Sc6Zn6In2Sn [C2/m]
functional: r2SCAN
average of the 2 shortest interatomic distances from the In site: 2.771 angstrom